DFT results

At the DFT (r2SCAN) level, Zr₃Ag intermetallic (Pm3̄n) shows an unscreened intraband plasma energy of 3.97 eV, a lowest plasmon excitation energy of 15.45 eV, a negative of the ratio of the real to the imaginary part of the permittivity at 633 nm of 0.59, a solar absorptance of an opaque sample of 33 %, a light transmittance τv of a 10 nm layer of 21 % and an interband ε2 averaged over 800–2500 nm of 48.